We ran DFT-PBEsol on antiperovskite Y3SnC and found that its density of electronic states g(E) within roughly 0.2 eV on either side of the Fermi level is 0.426 states/eV per atom.